DFT results

Within r2SCAN, HfZr2Pd4As4 in Pm is found to have a smallest first-neighbour distance of hafnium of 2.749 Å and a maximum distance from Hf to its first-shell neighbors of 3.199 Å.